Relaxed structures from a DFT study of Fe at the coincidence interface of Ru(0001) with β-Si3N4(0001)

They can include metastable forms and reference structures, such as a clean host or a free molecule. Learned potentials proposed many of the starting structures, and made any amorphous part.

A periodic cell (FeN96Ru149Si72, net moment 2 μB), relaxed in r2SCAN with the first 67 atoms held:
318
Lattice="13.5215 0 0 -6.7608 11.71 0 0 0 24.551" pbc="T T T"
Ru 2.24 0.791 0.638
Ru 4.955 5.45 0.638
Ru -3.128 5.488 0.618
Ru -0.438 5.472 0.638
Ru 6.314 7.772 0.618
Ru -3.189 10.163 0.618
Ru 4.944 0.763 0.735
Ru -0.457 0.888 0.662
Ru -1.814 3.144 0.735
Ru 6.22 3.066 0.662
Ru 9.002 3.11 0.68
Ru 7.588 5.405 0.707
Ru -1.715 7.775 0.707
Ru 0.995 7.759 0.662
Ru 3.627 7.806 0.735
Ru -0.434 10.147 0.68
Ru -5.877 10.243 0.707
Ru 4.95 10.166 0.68
Ru 7.614 0.785 0.839
Ru 10.392 0.82 0.839
Ru 3.578 3.05 0.823
Ru 0.849 3.183 0.823
Ru 2.329 5.48 0.823
Ru -4.508 7.808 0.788
Ru 2.273 10.108 0.839
N 11.282 1.07 21.818
N 2.063 1.39 21.819
N 6.953 1.432 21.818
N 4.525 4.998 21.819
N 0.169 5.326 21.819
N 8.827 5.316 21.804
N -2.257 8.893 21.804
N 2.044 9.211 21.818
N 6.948 9.215 21.804
Si 9.543 3.704 21.879
Si -1.563 5.524 21.944
Si 5.563 6.399 21.944
Si 5.194 9.401 21.879
Si -1.219 10.318 21.879
Si -4.003 11.5 21.944
N 4.497 0.027 22.009
Si 5.221 1.648 21.953
Si -1.186 2.462 21.953
N -2.228 3.9 22.009
Si 2.723 7.603 21.953
N 4.488 7.787 22.009
N 9.013 0.001 23.216
Si 10.805 0.17 23.215
Si 7.971 1.469 23.215
N 8.974 2.833 23.203
N 2.252 3.904 23.213
Si 8.375 6.158 23.232
N -4.508 7.808 23.184
Si -2.761 8.08 23.232
Si 7.904 9.185 23.232
Si 1.502 10.075 23.215
N -0.181 10.261 23.203
N 4.724 10.329 23.203
Si 1.597 2.174 23.281
Si 4.079 4.202 23.281
Si 1.082 5.337 23.281
N -0.166 2.264 23.372
N 4.882 2.631 23.372
N -2.109 6.414 23.38
N 6.606 6.427 23.38
N 2.041 6.818 23.372
N -4.501 10.583 23.38
Ru 10.343 3.921 2.738
Ru 4.985 8.602 2.743
Ru -1.802 10.901 2.738
Ru 0.916 1.542 2.78
Ru 3.598 1.51 2.808
Ru 6.292 1.57 2.789
Ru 11.736 1.578 2.789
Ru -0.491 3.939 2.809
Ru 2.255 3.905 2.821
Ru 4.97 3.927 2.781
Ru 7.652 3.891 2.765
Ru -1.824 6.235 2.845
Ru 0.88 6.245 2.78
Ru 9.014 6.202 2.758
Ru 3.659 6.264 2.808
Ru 6.315 6.271 2.845
Ru -3.114 8.608 2.759
Ru -0.43 8.588 2.764
Ru 2.26 8.568 2.788
Ru 7.627 8.615 2.758
Ru -4.487 10.917 2.845
Ru 6.303 10.947 2.764
Ru 8.996 1.583 2.866
Ru 0.897 10.903 2.865
Ru 3.634 10.941 2.864
Ru -0.451 0.783 4.93
Ru 2.253 0.778 4.913
Ru 4.964 0.772 4.937
Ru 7.65 0.779 4.938
Ru 10.372 0.795 4.936
Ru 0.89 3.117 4.928
Ru 3.62 3.116 4.931
Ru 6.312 3.121 4.93
Ru 9.018 3.143 4.925
Ru 11.711 3.12 4.937
Ru -0.45 5.469 4.911
Ru 2.255 5.478 4.928
Ru 4.965 5.464 4.917
Ru 7.669 5.456 4.908
Ru 10.359 5.453 4.924
Ru -4.505 7.806 4.906
Ru -1.797 7.815 4.904
Ru 0.904 7.806 4.928
Ru 3.611 7.816 4.937
Ru 6.306 7.818 4.924
Ru -3.141 10.147 4.923
Ru -0.468 10.142 4.926
Ru 2.264 10.136 4.938
Ru 4.974 10.135 4.925
Ru 7.654 10.149 4.913
Ru 2.259 3.906 7.049
Ru 9.026 6.262 7.05
Ru -3.167 8.585 7.046
Ru 7.681 8.579 7.037
Ru 11.743 1.548 7.1
Ru 0.904 1.568 7.097
Ru 3.615 1.584 7.098
Ru 6.32 1.584 7.094
Ru 9.028 1.562 7.096
Ru -0.431 3.89 7.096
Ru 4.96 3.904 7.096
Ru 7.677 3.899 7.071
Ru 10.38 3.885 7.074
Ru 0.915 6.245 7.093
Ru 3.595 6.239 7.09
Ru 6.322 6.238 7.086
Ru -1.794 6.254 7.081
Ru -0.448 8.599 7.067
Ru 2.241 8.582 7.09
Ru 4.944 8.589 7.08
Ru -4.51 10.928 7.088
Ru -1.79 10.946 7.074
Ru 0.905 10.934 7.092
Ru 3.61 10.925 7.097
Ru 6.309 10.923 7.064
Ru 10.36 5.467 9.149
Ru 2.255 0.809 9.163
Ru 7.671 0.795 9.222
Ru 10.386 0.768 9.222
Ru 4.97 0.855 9.214
Ru -1.736 3.078 9.217
Ru 9.022 3.11 9.217
Ru -0.421 5.455 9.163
Ru 4.941 5.457 9.17
Ru 7.738 5.451 9.151
Ru -4.504 7.804 9.227
Ru 0.861 7.804 9.243
Ru 3.556 7.785 9.227
Ru 6.318 7.828 9.151
Ru -1.824 7.869 9.151
Ru -3.148 10.135 9.152
Ru 2.245 10.144 9.225
Ru 4.953 10.127 9.221
Ru 7.623 10.092 9.168
Ru -0.441 10.159 9.213
Ru -0.422 0.738 9.255
Ru 0.908 3.092 9.269
Ru 3.641 3.143 9.269
Ru 6.335 3.164 9.25
Ru 2.234 5.489 9.271
Ru -1.833 6.279 11.108
Ru 6.371 6.271 11.107
Ru -4.51 10.887 11.108
Ru 10.506 3.91 11.222
Fe 4.861 8.46 11.187
Ru -1.871 11.044 11.222
Ru 11.734 1.41 11.296
Ru 9.054 1.497 11.272
Ru 6.438 1.645 11.289
Ru 2.263 3.915 11.265
Ru 7.692 4.012 11.338
Ru 9.053 6.192 11.31
Ru -3.125 8.642 11.31
Ru -0.548 8.568 11.324
Ru 7.62 8.579 11.311
Ru 2.105 8.655 11.288
Ru 3.562 10.915 11.284
Ru 0.939 10.981 11.272
Ru 0.974 1.509 11.357
Ru 3.57 1.656 11.382
Ru -0.34 3.901 11.386
Ru 4.985 3.999 11.363
Ru 0.826 6.225 11.36
Ru 3.559 6.166 11.4
Ru 6.376 10.821 11.355
N 2.1 1.394 13.221
N 4.511 5.044 13.22
N 0.147 5.299 13.221
N 8.661 5.289 13.222
N -2.158 8.772 13.226
N 6.986 9.37 13.207
N 11.301 1.223 13.326
N 6.815 1.386 13.323
Si 5.107 1.554 13.329
Si -1.216 2.617 13.329
Si 9.373 3.726 13.308
Si -1.587 5.594 13.283
Si 5.634 6.407 13.272
Si 2.856 7.566 13.323
N 4.622 7.895 13.302
N 2.157 9.135 13.318
Si 5.267 9.556 13.275
Si -1.155 10.165 13.31
Si -4.05 11.455 13.281
N 11.135 3.983 13.358
N -2.255 11.567 13.359
N 2.253 3.912 14.514
N 9.011 0.008 14.555
Si 10.763 0.259 14.628
Si 7.914 1.395 14.628
Si 1.567 2.302 14.617
Si 3.99 4.124 14.615
Si 1.2 5.309 14.615
Si 8.273 6.212 14.635
N 9.005 7.814 14.569
Si -2.761 7.978 14.638
Si 7.981 9.251 14.627
Si 1.595 10.075 14.628
N -0.179 2.524 14.724
N 4.667 2.499 14.722
N 8.929 2.836 14.707
N -2.051 6.397 14.745
N 6.55 6.399 14.74
N 2.265 6.712 14.718
N -0.16 10.229 14.707
N 4.739 10.367 14.701
N -4.523 10.653 14.74
N 4.512 0.007 16.108
N 11.267 1.06 16.114
N 2.019 1.437 16.095
N 6.968 1.429 16.115
Si 5.218 1.628 16.141
Si -1.208 2.478 16.142
Si 9.495 3.717 16.116
N 11.261 3.899 16.11
N 4.508 4.946 16.095
N 0.226 5.347 16.094
N 8.776 5.334 16.087
Si -1.537 5.514 16.142
Si 5.532 6.389 16.14
Si 2.741 7.621 16.139
N 4.496 7.822 16.102
N -2.251 8.85 16.09
N 2.038 9.236 16.113
N 6.979 9.252 16.084
Si 5.221 9.442 16.109
Si -1.207 10.278 16.117
Si -4.009 11.535 16.14
N 9.011 0.004 17.53
Si 10.77 0.197 17.538
Si 7.965 1.429 17.538
Si 1.536 2.292 17.537
N 2.251 3.908 17.518
Si 4.008 4.097 17.536
Si 1.209 5.335 17.536
Si 8.292 6.196 17.526
N 9.01 7.811 17.515
Si -2.753 7.997 17.527
Si 7.97 9.24 17.523
Si 1.539 10.096 17.538
N -0.222 2.464 17.581
N 4.738 2.488 17.58
N 8.993 2.871 17.552
N -2.018 6.385 17.577
N 6.529 6.367 17.575
N 2.237 6.772 17.578
N -0.223 10.265 17.553
N 4.742 10.295 17.55
N -4.523 10.682 17.574
N 4.502 0.005 19.027
N 11.285 1.038 18.981
N 2.015 1.426 18.981
N 6.979 1.454 18.981
Si 5.218 1.623 19.026
Si -1.21 2.478 19.026
Si 9.511 3.718 18.988
N -2.253 3.907 19.028
N 4.518 4.942 18.982
N 8.773 5.329 18.965
N 0.221 5.352 18.981
Si -1.539 5.523 19.021
Si 5.546 6.381 19.021
Si 2.745 7.618 19.025
N 4.504 7.807 19.026
N -2.242 8.844 18.967
N 2.011 9.227 18.98
N 6.982 9.257 18.964
Si 5.219 9.424 18.986
Si -1.216 10.288 18.989
Si -4.014 11.525 19.02
N 9.013 0.002 20.439
Si 10.776 0.182 20.408
Si 7.975 1.439 20.407
Si 1.538 2.287 20.418
N 9.017 2.869 20.419
N 2.252 3.905 20.44
Si 4.01 4.096 20.417
Si 1.208 5.333 20.417
Si 8.295 6.196 20.396
N -4.509 7.809 20.416
Si -2.754 7.994 20.397
Si 7.974 9.236 20.395
Si 1.527 10.095 20.408
N -0.233 10.282 20.419
N 4.732 10.275 20.418
N -0.218 2.464 20.47
N 4.735 2.487 20.47
N -2.03 6.383 20.466
N 6.539 6.375 20.465
N 2.239 6.765 20.469
N -4.514 10.668 20.465

A periodic cell (FeN96Ru149Si72, net moment 2.6 μB), relaxed in r2SCAN with the first 67 atoms held:
318
Lattice="13.5215 0 0 -6.7608 11.71 0 0 0 24.551" pbc="T T T"
Ru 2.24 0.791 0.638
Ru 4.955 5.45 0.638
Ru -3.128 5.488 0.618
Ru -0.438 5.472 0.638
Ru 6.314 7.772 0.618
Ru -3.189 10.163 0.618
Ru 4.944 0.763 0.735
Ru -0.457 0.888 0.662
Ru -1.814 3.144 0.735
Ru 6.22 3.066 0.662
Ru 9.002 3.11 0.68
Ru 7.588 5.405 0.707
Ru -1.715 7.775 0.707
Ru 0.995 7.759 0.662
Ru 3.627 7.806 0.735
Ru -0.434 10.147 0.68
Ru -5.877 10.243 0.707
Ru 4.95 10.166 0.68
Ru 7.614 0.785 0.839
Ru 10.392 0.82 0.839
Ru 3.578 3.05 0.823
Ru 0.849 3.183 0.823
Ru 2.329 5.48 0.823
Ru -4.508 7.808 0.788
Ru 2.273 10.108 0.839
N 11.282 1.07 21.818
N 2.063 1.39 21.819
N 6.953 1.432 21.818
N 4.525 4.998 21.819
N 0.169 5.326 21.819
N 8.827 5.316 21.804
N -2.257 8.893 21.804
N 2.044 9.211 21.818
N 6.948 9.215 21.804
Si 9.543 3.704 21.879
Si -1.563 5.524 21.944
Si 5.563 6.399 21.944
Si 5.194 9.401 21.879
Si -1.219 10.318 21.879
Si -4.003 11.5 21.944
N 4.497 0.027 22.009
Si 5.221 1.648 21.953
Si -1.186 2.462 21.953
N -2.228 3.9 22.009
Si 2.723 7.603 21.953
N 4.488 7.787 22.009
N 9.013 0.001 23.216
Si 10.805 0.17 23.215
Si 7.971 1.469 23.215
N 8.974 2.833 23.203
N 2.252 3.904 23.213
Si 8.375 6.158 23.232
N -4.508 7.808 23.184
Si -2.761 8.08 23.232
Si 7.904 9.185 23.232
Si 1.502 10.075 23.215
N -0.181 10.261 23.203
N 4.724 10.329 23.203
Si 1.597 2.174 23.281
Si 4.079 4.202 23.281
Si 1.082 5.337 23.281
N -0.166 2.264 23.372
N 4.882 2.631 23.372
N -2.109 6.414 23.38
N 6.606 6.427 23.38
N 2.041 6.818 23.372
N -4.501 10.583 23.38
Ru 10.341 3.922 2.737
Ru 4.985 8.603 2.736
Ru -1.804 10.902 2.737
Ru 0.915 1.542 2.78
Ru 3.597 1.51 2.808
Ru 6.291 1.57 2.789
Ru 11.738 1.581 2.787
Ru -0.493 3.941 2.808
Ru 2.255 3.906 2.82
Ru 4.968 3.927 2.78
Ru 7.651 3.891 2.763
Ru -1.826 6.237 2.845
Ru 0.879 6.247 2.781
Ru 9.013 6.204 2.758
Ru 3.657 6.267 2.809
Ru 6.313 6.272 2.843
Ru -3.115 8.609 2.758
Ru -0.431 8.588 2.764
Ru 2.259 8.567 2.786
Ru 7.626 8.614 2.757
Ru -4.487 10.918 2.845
Ru 6.302 10.949 2.761
Ru 8.994 1.584 2.862
Ru 0.895 10.905 2.862
Ru 3.633 10.941 2.868
Ru -0.455 0.786 4.932
Ru 2.25 0.779 4.912
Ru 4.961 0.774 4.936
Ru 7.646 0.782 4.94
Ru 10.371 0.797 4.93
Ru 0.887 3.119 4.927
Ru 3.617 3.117 4.929
Ru 6.309 3.123 4.928
Ru 9.015 3.148 4.923
Ru 11.708 3.126 4.935
Ru -0.452 5.472 4.909
Ru 2.252 5.482 4.928
Ru 4.962 5.466 4.912
Ru 7.666 5.46 4.905
Ru 10.356 5.456 4.924
Ru -4.508 7.81 4.906
Ru -1.8 7.818 4.905
Ru 0.902 7.807 4.928
Ru 3.609 7.819 4.94
Ru 6.304 7.819 4.921
Ru -3.143 10.148 4.923
Ru -0.471 10.142 4.925
Ru 2.262 10.138 4.932
Ru 4.974 10.136 4.922
Ru 7.653 10.15 4.906
Ru 2.255 3.909 7.046
Ru 9.02 6.266 7.048
Ru -3.169 8.589 7.048
Ru 0.9 1.571 7.097
Ru 3.61 1.586 7.096
Ru 6.316 1.586 7.097
Ru 9.016 1.57 7.079
Ru 11.742 1.557 7.084
Ru -0.434 3.895 7.096
Ru 4.954 3.904 7.091
Ru 7.671 3.906 7.069
Ru 10.375 3.892 7.077
Ru 0.91 6.25 7.094
Ru 3.588 6.245 7.098
Ru 6.319 6.246 7.083
Ru -1.798 6.258 7.082
Ru -0.45 8.601 7.074
Ru 2.24 8.582 7.084
Ru 4.942 8.59 7.069
Ru 7.675 8.58 7.051
Ru -4.512 10.93 7.085
Ru -1.792 10.947 7.075
Ru 0.895 10.942 7.076
Ru 3.607 10.929 7.095
Ru 6.308 10.933 7.058
Ru 2.25 0.808 9.163
Ru 7.67 0.796 9.217
Ru 10.375 0.769 9.182
Ru 4.962 0.857 9.214
Ru -1.745 3.087 9.213
Ru 9.02 3.117 9.212
Ru 6.326 3.164 9.247
Ru -0.426 5.46 9.164
Ru 4.941 5.454 9.164
Ru 7.725 5.46 9.155
Ru 10.352 5.474 9.151
Ru -4.508 7.811 9.236
Ru 3.538 7.79 9.22
Ru 6.319 7.819 9.15
Ru -1.826 7.869 9.155
Ru -3.148 10.14 9.153
Ru 7.62 10.102 9.158
Ru -0.439 10.16 9.215
Ru 2.25 10.159 9.195
Ru 4.948 10.16 9.197
Ru 13.087 0.746 9.253
Ru 0.903 3.094 9.266
Ru 3.636 3.142 9.268
Ru 2.224 5.485 9.269
Ru 0.865 7.81 9.255
Ru -1.839 6.281 11.113
Ru 6.361 6.272 11.114
Ru -4.517 10.882 11.111
Ru 10.501 3.915 11.221
Ru 4.896 8.481 11.23
Fe 3.604 10.896 11.247
Ru -1.859 11.039 11.221
Ru 11.701 1.399 11.283
Ru 9.044 1.52 11.259
Ru 6.432 1.642 11.289
Ru 2.255 3.904 11.264
Ru 7.703 3.991 11.323
Ru 9.04 6.192 11.311
Ru -3.115 8.642 11.31
Ru -0.549 8.565 11.331
Ru 7.6 8.595 11.312
Ru 2.141 8.687 11.286
Ru 6.388 10.867 11.334
Ru 0.933 10.993 11.265
Ru 0.972 1.506 11.361
Ru 3.567 1.661 11.39
Ru -0.347 3.894 11.382
Ru 4.971 3.992 11.357
Ru 0.825 6.222 11.36
Ru 3.549 6.169 11.377
N 2.104 1.387 13.224
N 4.511 5.023 13.223
N 0.154 5.295 13.223
N 8.673 5.283 13.228
N -2.154 8.764 13.229
N 7.016 9.365 13.23
N 11.303 1.21 13.319
N 6.814 1.383 13.32
Si 5.104 1.547 13.332
Si -1.21 2.601 13.322
Si 9.381 3.719 13.311
Si -1.58 5.585 13.284
Si 5.629 6.378 13.284
Si 2.858 7.551 13.328
N 2.136 9.105 13.329
Si 5.311 9.518 13.318
Si -1.156 10.16 13.315
Si -4.047 11.445 13.284
N 11.145 3.972 13.357
N 4.632 7.875 13.362
N -2.253 11.561 13.362
N 2.253 3.901 14.52
N 2.251 11.706 14.543
Si 10.763 0.253 14.624
Si 7.916 1.387 14.625
Si 1.569 2.292 14.619
Si 3.989 4.113 14.62
Si 1.203 5.299 14.62
Si 8.28 6.202 14.641
N -4.506 7.803 14.583
Si -2.752 7.967 14.642
Si 8.001 9.241 14.646
Si 1.595 10.061 14.628
N -0.177 2.511 14.721
N 4.668 2.49 14.727
N 8.934 2.827 14.709
N -2.043 6.387 14.746
N 6.557 6.378 14.746
N 2.271 6.696 14.726
N -0.16 10.226 14.711
N 4.743 10.361 14.703
N -4.51 10.646 14.748
N 4.517 0.001 16.115
N 11.267 1.053 16.112
N 2.022 1.43 16.098
N 6.972 1.423 16.113
Si 5.222 1.622 16.144
Si -1.206 2.47 16.14
Si 9.498 3.708 16.118
N 11.264 3.89 16.11
N 4.51 4.938 16.098
N 0.227 5.337 16.098
N 8.782 5.326 16.093
Si -1.534 5.505 16.145
Si 5.537 6.379 16.144
Si 2.744 7.612 16.143
N 4.5 7.813 16.112
N -2.245 8.843 16.093
N 2.04 9.228 16.116
N 6.984 9.246 16.093
Si 5.224 9.434 16.118
Si -1.203 10.273 16.12
Si -4.003 11.53 16.146
Si 10.77 0.193 17.538
Si 7.967 1.424 17.538
Si 1.538 2.287 17.538
N 2.253 3.902 17.522
Si 4.01 4.092 17.539
Si 1.211 5.329 17.539
Si 8.296 6.19 17.529
N 9.013 7.806 17.52
Si -2.75 7.992 17.53
Si 7.973 9.235 17.53
Si 1.542 10.09 17.539
N 2.253 11.709 17.528
N -0.221 2.457 17.579
N 4.741 2.483 17.582
N 8.996 2.865 17.555
N -2.016 6.379 17.578
N 6.533 6.36 17.578
N 2.239 6.766 17.582
N -0.22 10.261 17.556
N 4.744 10.292 17.553
N -4.519 10.677 17.579
N 4.504 0.002 19.03
N 11.286 1.035 18.98
N 2.016 1.422 18.983
N 6.981 1.45 18.981
Si 5.22 1.62 19.027
Si -1.209 2.475 19.025
Si 9.512 3.714 18.989
N -2.252 3.904 19.029
N 4.519 4.939 18.983
N 0.222 5.348 18.983
N 8.775 5.325 18.968
Si -1.538 5.519 19.023
Si 5.547 6.378 19.023
Si 2.747 7.614 19.027
N 4.505 7.804 19.029
N -2.24 8.841 18.968
N 2.013 9.224 18.982
N 6.983 9.254 18.968
Si 5.22 9.421 18.989
Si -1.214 10.284 18.99
Si -4.012 11.523 19.023
N 9.013 0 20.439
Si 10.776 0.181 20.408
Si 7.976 1.437 20.408
Si 1.538 2.286 20.418
N 9.018 2.866 20.42
N 2.252 3.904 20.442
Si 4.011 4.094 20.418
Si 1.209 5.331 20.418
Si 8.296 6.195 20.397
N -4.508 7.807 20.418
Si -2.753 7.993 20.398
Si 7.975 9.234 20.398
Si 1.528 10.094 20.408
N -0.232 10.281 20.42
N 4.732 10.274 20.419
N -0.217 2.462 20.47
N 4.736 2.486 20.471
N -2.03 6.382 20.466
N 6.54 6.374 20.466
N 2.239 6.763 20.471
N -4.513 10.666 20.467

A periodic cell (FeN96Ru149Si72, net moment 2.1 μB), relaxed in r2SCAN with the first 67 atoms held:
318
Lattice="13.5215 0 0 -6.7608 11.71 0 0 0 24.551" pbc="T T T"
Ru 2.24 0.791 0.638
Ru 4.955 5.45 0.638
Ru -3.128 5.488 0.618
Ru -0.438 5.472 0.638
Ru 6.314 7.772 0.618
Ru -3.189 10.163 0.618
Ru 4.944 0.763 0.735
Ru -0.457 0.888 0.662
Ru -1.814 3.144 0.735
Ru 6.22 3.066 0.662
Ru 9.002 3.11 0.68
Ru 7.588 5.405 0.707
Ru -1.715 7.775 0.707
Ru 0.995 7.759 0.662
Ru 3.627 7.806 0.735
Ru -0.434 10.147 0.68
Ru -5.877 10.243 0.707
Ru 4.95 10.166 0.68
Ru 7.614 0.785 0.839
Ru 10.392 0.82 0.839
Ru 3.578 3.05 0.823
Ru 0.849 3.183 0.823
Ru 2.329 5.48 0.823
Ru -4.508 7.808 0.788
Ru 2.273 10.108 0.839
N 11.282 1.07 21.818
N 2.063 1.39 21.819
N 6.953 1.432 21.818
N 4.525 4.998 21.819
N 0.169 5.326 21.819
N 8.827 5.316 21.804
N -2.257 8.893 21.804
N 2.044 9.211 21.818
N 6.948 9.215 21.804
Si 9.543 3.704 21.879
Si -1.563 5.524 21.944
Si 5.563 6.399 21.944
Si 5.194 9.401 21.879
Si -1.219 10.318 21.879
Si -4.003 11.5 21.944
N 4.497 0.027 22.009
Si 5.221 1.648 21.953
Si -1.186 2.462 21.953
N -2.228 3.9 22.009
Si 2.723 7.603 21.953
N 4.488 7.787 22.009
N 9.013 0.001 23.216
Si 10.805 0.17 23.215
Si 7.971 1.469 23.215
N 8.974 2.833 23.203
N 2.252 3.904 23.213
Si 8.375 6.158 23.232
N -4.508 7.808 23.184
Si -2.761 8.08 23.232
Si 7.904 9.185 23.232
Si 1.502 10.075 23.215
N -0.181 10.261 23.203
N 4.724 10.329 23.203
Si 1.597 2.174 23.281
Si 4.079 4.202 23.281
Si 1.082 5.337 23.281
N -0.166 2.264 23.372
N 4.882 2.631 23.372
N -2.109 6.414 23.38
N 6.606 6.427 23.38
N 2.041 6.818 23.372
N -4.501 10.583 23.38
Ru 10.34 3.921 2.737
Ru 4.985 8.604 2.739
Ru -1.804 10.901 2.738
Ru 0.916 1.543 2.778
Ru 3.595 1.509 2.809
Ru 6.29 1.57 2.789
Ru 11.734 1.577 2.797
Ru -0.492 3.941 2.806
Ru 2.252 3.905 2.822
Ru 4.968 3.926 2.78
Ru 7.652 3.89 2.764
Ru -1.825 6.236 2.844
Ru 0.878 6.246 2.78
Ru 9.012 6.203 2.758
Ru 3.657 6.265 2.809
Ru 6.313 6.271 2.844
Ru -3.116 8.609 2.758
Ru -0.431 8.588 2.764
Ru 2.258 8.568 2.787
Ru 7.625 8.614 2.758
Ru -4.488 10.918 2.845
Ru 6.301 10.947 2.765
Ru 8.994 1.584 2.864
Ru 0.894 10.903 2.864
Ru 3.635 10.939 2.862
Ru 2.249 0.778 4.913
Ru 4.96 0.773 4.936
Ru 7.644 0.78 4.935
Ru 10.368 0.795 4.936
Ru 13.066 0.784 4.928
Ru 0.886 3.116 4.936
Ru 3.616 3.116 4.93
Ru 6.309 3.12 4.929
Ru 9.015 3.143 4.93
Ru 11.707 3.123 4.936
Ru -0.452 5.471 4.911
Ru 2.252 5.479 4.928
Ru 4.962 5.464 4.913
Ru 7.666 5.458 4.908
Ru 10.355 5.455 4.921
Ru -4.509 7.809 4.906
Ru -1.801 7.816 4.904
Ru 0.902 7.808 4.928
Ru 3.608 7.817 4.937
Ru 6.302 7.82 4.925
Ru -3.144 10.148 4.923
Ru -0.471 10.142 4.926
Ru 2.261 10.135 4.934
Ru 4.973 10.137 4.935
Ru 7.65 10.149 4.908
Ru 9.021 6.263 7.048
Ru -3.171 8.586 7.047
Ru 11.734 1.548 7.108
Ru 0.899 1.568 7.088
Ru 3.609 1.583 7.098
Ru 6.316 1.583 7.094
Ru 9.019 1.565 7.09
Ru -0.435 3.894 7.088
Ru 2.253 3.905 7.052
Ru 4.955 3.901 7.092
Ru 7.673 3.901 7.073
Ru 10.373 3.89 7.073
Ru 0.908 6.246 7.091
Ru 3.588 6.239 7.095
Ru 6.317 6.242 7.083
Ru -1.803 6.257 7.083
Ru -0.452 8.598 7.068
Ru 2.235 8.582 7.091
Ru 4.942 8.593 7.08
Ru 7.673 8.579 7.05
Ru -4.515 10.93 7.088
Ru -1.793 10.946 7.074
Ru 0.898 10.935 7.091
Ru 3.606 10.922 7.082
Ru 6.303 10.928 7.071
Ru 10.352 5.473 9.148
Ru 2.245 0.804 9.165
Ru 7.668 0.795 9.218
Ru 10.384 0.769 9.221
Ru 4.964 0.854 9.214
Ru -1.743 3.074 9.206
Ru 9.024 3.11 9.217
Ru 4.939 5.45 9.165
Ru -0.43 5.458 9.161
Ru 7.728 5.457 9.155
Ru -4.509 7.809 9.235
Ru 0.861 7.802 9.25
Ru 3.538 7.774 9.212
Ru 6.32 7.815 9.151
Ru -1.827 7.868 9.153
Ru -3.152 10.135 9.151
Ru 2.242 10.145 9.217
Ru 7.619 10.102 9.159
Ru -0.443 10.157 9.213
Ru 4.946 10.159 9.223
Ru 13.064 0.76 9.267
Ru 0.892 3.088 9.268
Ru 3.635 3.139 9.265
Ru 6.327 3.16 9.251
Ru 2.222 5.481 9.266
Ru -1.842 6.281 11.114
Ru 6.363 6.263 11.112
Ru -4.515 10.88 11.113
Ru 10.506 3.904 11.214
Ru 4.898 8.468 11.222
Ru -1.872 11.037 11.221
Ru 9.05 1.525 11.272
Ru 6.44 1.639 11.289
Ru 2.252 3.9 11.261
Ru 7.698 3.999 11.332
Ru 9.049 6.186 11.307
Ru -3.115 8.638 11.31
Ru -0.549 8.564 11.329
Ru 7.598 8.596 11.309
Ru 2.131 8.654 11.286
Ru 3.549 10.913 11.278
Ru 6.386 10.853 11.341
Ru 0.932 10.978 11.267
Fe 11.684 1.351 11.355
Ru 0.97 1.506 11.358
Ru 3.556 1.654 11.388
Ru -0.354 3.872 11.382
Ru 4.973 3.989 11.356
Ru 0.816 6.203 11.361
Ru 3.546 6.157 11.383
N 2.106 1.386 13.225
N 4.511 5.03 13.223
N 0.153 5.289 13.226
N 8.675 5.28 13.223
N -2.143 8.766 13.226
N 7.012 9.369 13.226
N 11.333 1.197 13.264
N 6.82 1.383 13.323
Si 5.11 1.548 13.327
Si -1.183 2.612 13.313
Si 9.385 3.715 13.305
Si -1.581 5.581 13.283
Si 5.635 6.382 13.283
Si 2.872 7.553 13.328
N 2.172 9.122 13.321
Si 5.302 9.533 13.307
Si -1.144 10.163 13.31
Si -4.042 11.447 13.284
N 11.147 3.964 13.36
N 4.641 7.881 13.359
N -2.247 11.561 13.359
N 9.026 0.007 14.538
N 2.256 3.904 14.521
Si 10.779 0.265 14.605
Si 7.923 1.391 14.625
Si 1.576 2.293 14.621
Si 3.993 4.115 14.619
Si 1.206 5.302 14.62
Si 8.285 6.203 14.636
N -4.502 7.805 14.576
Si -2.747 7.97 14.637
Si 8.001 9.242 14.639
Si 1.61 10.07 14.624
N -0.172 2.51 14.723
N 4.672 2.492 14.723
N 8.943 2.827 14.707
N -2.042 6.388 14.744
N 6.562 6.38 14.744
N 2.271 6.703 14.723
N -0.147 10.228 14.707
N 4.754 10.373 14.701
N -4.506 10.646 14.747
N 4.523 0.002 16.111
N 11.273 1.06 16.1
N 2.027 1.431 16.099
N 6.977 1.425 16.112
Si 5.226 1.624 16.141
Si -1.201 2.476 16.14
Si 9.503 3.711 16.116
N 11.269 3.895 16.111
N 4.513 4.941 16.096
N 0.231 5.34 16.098
N 8.786 5.328 16.09
Si -1.53 5.509 16.144
Si 5.541 6.383 16.142
Si 2.748 7.617 16.141
N 4.504 7.818 16.108
N -2.239 8.845 16.089
N 2.048 9.234 16.113
N 6.988 9.247 16.089
Si 5.229 9.44 16.113
Si -1.196 10.274 16.116
Si -3.998 11.53 16.145
N 9.018 0.003 17.524
Si 10.774 0.197 17.529
Si 7.971 1.427 17.537
Si 1.542 2.288 17.539
N 2.256 3.905 17.521
Si 4.013 4.094 17.537
Si 1.214 5.332 17.538
Si 8.299 6.192 17.527
N -4.504 7.808 17.517
Si -2.746 7.994 17.527
Si 7.976 9.237 17.528
Si 1.546 10.094 17.537
N 4.749 10.297 17.549
N -0.217 2.46 17.579
N 4.744 2.485 17.579
N 9 2.867 17.553
N -2.012 6.382 17.577
N 6.536 6.363 17.577
N 2.241 6.77 17.58
N -0.216 10.262 17.554
N -4.515 10.678 17.578
N 4.506 0.003 19.028
N 11.288 1.037 18.975
N 2.018 1.423 18.983
N 6.983 1.452 18.98
Si 5.222 1.621 19.025
Si -1.206 2.477 19.024
Si 9.514 3.716 18.989
N -2.249 3.906 19.028
N 4.522 4.941 18.982
N 8.777 5.326 18.967
N 0.225 5.35 18.982
Si -1.536 5.521 19.022
Si 5.55 6.38 19.021
Si 2.749 7.617 19.026
N 4.508 7.806 19.026
N -2.237 8.843 18.966
N 2.016 9.227 18.98
N 6.985 9.255 18.966
Si 5.222 9.424 18.986
Si -1.211 10.286 18.988
Si -4.01 11.523 19.023
N 9.015 0.002 20.437
Si 10.778 0.183 20.405
Si 7.977 1.438 20.408
Si 1.539 2.287 20.418
N 9.019 2.868 20.419
N 2.253 3.905 20.441
Si 4.012 4.095 20.417
Si 1.21 5.332 20.418
Si 8.297 6.196 20.396
N -4.507 7.808 20.416
Si -2.752 7.994 20.396
Si 7.976 9.235 20.397
Si 1.529 10.095 20.408
N -0.23 10.282 20.42
N 4.734 10.275 20.418
N -0.217 2.463 20.47
N 4.737 2.487 20.469
N -2.029 6.383 20.466
N 6.54 6.375 20.466
N 2.24 6.764 20.47
N -4.512 10.667 20.466
